First-principles data

Formula & Case & Functional & Remark & Result \\
\hline
bare TiN(100) slab & H2 adsorbed on a full inhibitor layer of 1-hexyne (bound by BuCCH → C6H9* + ½ H2; 5.6 per nm²), surface cell area 1.78 nm² & transition-state theory on optB88-vdW//r²SCAN+rVV10 & r2SCAN+rVV10 missed its lab check on layers' densities and losses; may be too slow, as its settled product isn't used & activation energy for molecular desorption from the Arrhenius equation at 250 °C 0.19 eV; base-10 logarithm of the rate constant for desorption of the intact molecule in s⁻¹ at 150 °C 12.4; base-10 logarithm of the rate constant for desorption of the intact molecule in s⁻¹ at 250 °C 12.9 \\
bare W(110) & reaction [C4H9S]* + AlEt3 → Et* + [C4H9S]AlEt2 (AlEt3 = triethylaluminium) at a full inhibitor layer of butanethiol (bound by BuSH → C4H9S* + ½ H2; 6.1 per nm²), less one molecule per cell,, 1.48 nm² cell & optB88-vdW//r²SCAN+rVV10 & not checked against measurements; from a constrained structure, not a true saddle; its electronic state is in doubt; the reference layer relaxed to a lower form & activation energy E$_a$ referenced to the adsorbed state 1.57 eV \\
H/Si(110) (1 H on each first-layer Si) & reaction Si-H* + HfCp(NMe2)3 → Si-Hf(NMe2)3* + CpH (HfCp(NMe2)3 = (cyclopentadienyl)tris(dimethylamido)hafnium), surface cell area 1.25 nm² & optB88-vdW//r²SCAN+rVV10 & r2SCAN+rVV10 missed its lab check on barriers & activation energy E$_a$ referenced to the adsorbed state 2.18 eV; transition-state energy relative to the separated reactants 1.35 eV \\
bare Cu(111) surface & bis(ethylcyclopentadienyl)ruthenium adsorbed on a full inhibitor layer of octylphosphonic acid (bound by OctPO3H2 → PC8H18O3* + ½ H2; 5.4 per nm²), surface cell area 1.48 nm² & optB88-vdW//r²SCAN+rVV10 & not checked against measurements & molecular adsorption energy, E(surface + molecule) − E(surface) − E(molecule) -0.64 eV \\
amorphous HfO2 with 6.7 OH per nm² & reaction Hf(NMe2)4 → HfC8H24N4(H)* (in which the surface's O-H bond parts, with what it took from the surface in brackets; Hf(NMe2)4 = tetrakis(dimethylamido)hafnium) at a full inhibitor layer of FC6H4NH2 (bound by FC6H4NH2 + OH* → C6H5NF* + H2O; 3.3 per nm²), 1.19 nm² cell & r²SCAN+rVV10 & one patch of a glass that a learned potential made & transition-state Bader charge of the reacting O atom -1.35 e; transition-state Bader charge of the reacting H atom 0.56 e; transition-state Bader charge of the reacting N atom -1.22 e \\
methylated amorphous SiO$_2$ with 2.8 Si-CH$_3$/nm² and 1.4 OH/nm² (model of SiOCH) & reaction CCTBA → Co2(CO)5(C6H10)* + CO (CCTBA = dicobalt hexacarbonyl tert-butylacetylene) at a full inhibitor layer of (dimethylamino)trimethylsilane (bound by SiMe3(NMe2) + H* → SiC3H9* + C2H7N; 0.7 per nm²), lateral cell area 1.45 nm², under 10 Pa of gas & transition-state theory on HSE06-D3(BJ)//r²SCAN+rVV10 & not checked against measurements; its electronic state is in doubt; one patch of a glass that a learned potential made; the slab may have a lower form; with estimated vibrations & Arrhenius activation energy of the reaction from the adsorbed state at 250 °C 2.24 eV; log10 k$_{fwd}$ (k$_{fwd}$ in s⁻¹, adsorbed reactant) at 250 °C -10.2; log10(k$_{rev}$/s⁻¹) at 250 °C 3.2; log10 of the reaction probability per surface collision at 250 °C -22.1 \\
amorphous Al$_2$O$_3$ surface with an OH density of 7.2 nm⁻² & MoO2Cl2 adsorbed on a full inhibitor layer of butylsilane (bound by SiH3(nBu) + H* → SiC4H11* + H2; 2.7 per nm²), less one molecule per cell,, surface cell area 1.11 nm² & r²SCAN+rVV10 & one patch of a glass that a learned potential made; the slab has a lower form & shortest adsorbate–surface Mo–O distance (Mo of the adsorbate, O of the surface) 2.26 Å; height of the precursor Mo atom above the topmost heavy atom of the undisturbed layer -0.3 Å; sum of the Bader net atomic charges over the adsorbed molecule -0.12 e \\
amorphous TiO$_2$ surface with an OH density of 4.1 nm⁻² & TiCl4 adsorbed on a full inhibitor layer of acetylacetone (enol) (bound by Hacac + OH* → C5H7O2* + H2O; 2.0 per nm²), lateral cell area 1.46 nm², under 10 Pa of gas & transition-state theory on ωB97M-V//r²SCAN+rVV10 & not checked against measurements; one patch of a glass that a learned potential made; with estimated vibrations & log10 of the equilibrium site occupancy (fraction of sites) by the intact molecule at 250 °C, neglecting reactions -1.3 \\
bare Ru(0001) surface & reaction HfCp(NMe2)3 → C11H22HfN3* + H* (by C-H scission; HfCp(NMe2)3 = (cyclopentadienyl)tris(dimethylamido)hafnium) at a full inhibitor layer of butyl(dimethylamino)dimethylsilane (bound by SiMe2(nBu)(NMe2) → SiC8H20N* + ½ H2; 1.9 per nm²), lateral cell area 1.57 nm², under 10 Pa of gas & transition-state theory on rev-vdW-DF2//r²SCAN+rVV10 & not checked against measurements; a product has no bond to the surface, and might desorb; the inhibitors move aside, over an unknown barrier; with estimated vibrations & log10(k$_{rev}$/s⁻¹) at 250 °C 6.2 \\
disordered RuO$_2$ on Ru(0001) with an OH density of 3.8 nm⁻² (ruthenium native-oxide model) & reaction Ru(EtCp)2 → C14H17Ru* + H* (by C-H scission, on the surface's metal atoms; Ru(EtCp)2 = bis(ethylcyclopentadienyl)ruthenium) at a full inhibitor layer of aniline (bound by aniline + OH* → C6H6N* + H2O; 3.8 per nm²), less one molecule per cell,, surface cell area 1.57 nm² & r²SCAN+rVV10 & its electronic state is in doubt; one patch of a glass that a learned potential made; other bonds change too; the inhibitors move aside, over an unknown barrier & transition-state Bader charge of the reacting Ru atom 1.58 e; transition-state Bader charge of the reacting C atom -0.36 e; transition-state Bader charge of the reacting H atom 0.34 e \\
bare tetragonal W$_2$N(001) in the β-Mo$_2$N structure & HfCl4 adsorbed, surface cell area 1.46 nm² & transition-state theory on r²SCAN+rVV10 & not checked against measurements; the slab has a lower form & activation energy for molecular desorption from the Arrhenius equation at 250 °C 4.65 eV; log10 of the pre-exponential for desorption of the adsorbed molecule without reaction, in s⁻¹, at 250 °C 18.7; base-10 logarithm of the rate constant for desorption of the intact molecule in s⁻¹ at 150 °C -36.7; base-10 logarithm of the rate constant for desorption of the intact molecule in s⁻¹ at 250 °C -26.1; base-10 logarithm of the rate constant for desorption of the intact molecule in s⁻¹ at 350 °C -18.9; base-10 logarithm of the rate constant for desorption of the intact molecule in s⁻¹ at 450 °C -13.7 \\
bare Mo(110) surface & reaction [C4H9S]* + MoF6 → F* + [C4H9S]MoF5* at a full inhibitor layer of butanethiol (bound by BuSH → C4H9S* + ½ H2; 5.9 per nm²), surface cell area 1.54 nm² & optB88-vdW//r²SCAN+rVV10 & not checked against measurements & ΔE, separated reactants → adsorbed products -0.86 eV; E(separated products) − E(separated reactants) 2.12 eV \\